At the PBE level, ZrCu₂Al (Fm3̄m, cubic) (at the lattice parameters of ZrCu₂Cd) shows a N(E) within ~0.2 eV of EF of 0.348 states/eV per atom, a mean Fermi velocity ⟨vF⟩ of 6.709 10⁵ m/s, a GH of 35.18 GPa, an aggregate Young's modulus Y (VRH) of 93.35 GPa, an elastic tensor component C11 of 120.6 GPa and an elastic tensor component C12 of 74.32 GPa.
At the PBEsol level, Fe₂PtNi (I4/mmm, tetragonal) (remark: doubtful) shows a N(E) within ~0.2 eV of EF of 0.607 states/eV per atom and a spin polarisation in the vicinity of the Fermi level of -41.25 %.
According to PBEsol, Sn₂C (I4₁/amd, tetragonal) has a N(E) within ~0.2 eV of EF of 0.319 states/eV per atom.
At the PBE level, Pt₂Pd₂GeSi₃ (Pm, monoclinic) (biaxial ε∥ = +1%, (001) plane) shows a N(E) within ~0.2 eV of EF of 0.273 states/eV per atom, a strain energy of 1.745 meV/atom and a mean in-plane stress σ∥ (positive = tensile) of 1.964 GPa.
At the PBE level, Ta₃W₂C₅ (Immm, orthorhombic) (biaxial ε∥ = -1%, (001) plane) shows a N(E) within ~0.2 eV of EF of 0.376 states/eV per atom, a strain energy of 4.617 meV/atom and a mean in-plane stress σ∥ (positive = tensile) of -6.940 GPa.
According to r²SCAN, ZrAl (P4/mmm, tetragonal) (-1.6% [001] uniaxial strain) has a N(E) within ~0.2 eV of EF of 0.686 states/eV per atom, a mean Fermi velocity ⟨vF⟩ of 5.207 10⁵ m/s, a strain energy of 1.533 meV/atom and a uniaxial stress (+ tensile, − compressive) of -1.810 GPa.
According to PW91, ZrMoSe5 (I4mm) has a N(E) within ~0.2 eV of EF of 0.634 states/eV per atom.
According to vdW-DF-cx+U, La2AuAgSb4 (P-4m2) has a N(E) within ~0.2 eV of EF of 0.279 states/eV per atom.
At the SCAN level, CoNiGeSi (Pmc2₁, orthorhombic) shows a N(E) within ~0.2 eV of EF of 0.322 states/eV per atom.
According to PBE, Ti₃Al₅ (Pmmm, orthorhombic) (-1% [100] uniaxial strain) has a N(E) within ~0.2 eV of EF of 0.574 states/eV per atom.
According to r²SCAN, RhPtAl₂ (P4/mmm, tetragonal) has a N(E) within ~0.2 eV of EF of 0.383 states/eV per atom and a mean Fermi velocity ⟨vF⟩ of 6.144 10⁵ m/s.
At the RPBE level, IrPtNi₂Si₄ (Pm, monoclinic) (biaxial ε∥ = -1.2%, (100) plane) shows a N(E) within ~0.2 eV of EF of 0.266 states/eV per atom.
At the PBE+D3(BJ) level, HfSnSe₂Te₂ (P6̄m2, hexagonal) (at 3 GPa) shows a N(E) within ~0.2 eV of EF of 0.392 states/eV per atom.
According to r²SCAN, Ir3PtNiSi5 (P4mm) has a N(E) within ~0.2 eV of EF of 0.489 states/eV per atom.
According to LDA, RuFe (Cmmm, orthorhombic) (at 16 GPa) has a N(E) within ~0.2 eV of EF of 1.343 states/eV per atom, a mean Fermi velocity ⟨vF⟩ of 3.772 10⁵ m/s, a spin polarisation in the vicinity of the Fermi level of -10.22 % and a largest single-site spin moment (m_max) of 2.343 Bohr magnetons.
At the LAK level, ZrNbO₄ (P4̄m2, tetragonal) shows a N(E) within ~0.2 eV of EF of 0.661 states/eV per atom.
At the r²SCAN level, NbMoN₂ (R3̄m, rhombohedral) shows a N(E) within ~0.2 eV of EF of 0.632 states/eV per atom and a mean Fermi velocity ⟨vF⟩ of 5.590 10⁵ m/s.
At the PBEsol level, Heusler LiAg₂Sn shows a N(E) within ~0.2 eV of EF of 0.228 states/eV per atom, a mean Fermi velocity ⟨vF⟩ of 12.15 10⁵ m/s, a Drude ħω_p (rms average over x, y and z) of 7.104 eV and a direction-averaged ρλ of 11.88 10⁻¹⁶ Ω m².
At the PBEsol level, Co₄Ni₃Cu (Pmmm, orthorhombic) shows a N(E) within ~0.2 eV of EF of 1.136 states/eV per atom, a spin polarisation in the vicinity of the Fermi level of -72.44 % and a largest single-site spin moment (m_max) of 1.692 Bohr magnetons.
At the LDA level, 1T-tantalum diselenide (at the lattice parameters of HfSe₂) shows a N(E) within ~0.2 eV of EF of 0.729 states/eV per atom and a mean Fermi velocity ⟨vF⟩ of 3.937 10⁵ m/s.
At the r²SCAN level, AgAsO₂ (P4mm, tetragonal) (remark: doubtful) shows a N(E) within ~0.2 eV of EF of 0.052 states/eV per atom.
At the LDA level, a sheet of TiSnS2Se2 (-0.5% biaxial strain in its plane) shows a N(E) within ~0.2 eV of EF of 0.157 states/eV per atom, a strain energy of 0.623 meV/atom and an average in-plane stress σ2D (+ tensile, − compressive) of -0.450 N/m.
At the PBEsol level, Ge₃C (P3m1, trigonal) shows a N(E) within ~0.2 eV of EF of 0.195 states/eV per atom.
According to r²SCAN, CoAg₂Al (P3m1, trigonal) (+1.5% [112̄0] uniaxial strain) has a N(E) within ~0.2 eV of EF of 0.392 states/eV per atom, a mean Fermi velocity ⟨vF⟩ of 5.835 10⁵ m/s, a spin polarisation in the vicinity of the Fermi level of -14.16 % and a largest single-site spin moment (m_max) of 1.561 Bohr magnetons.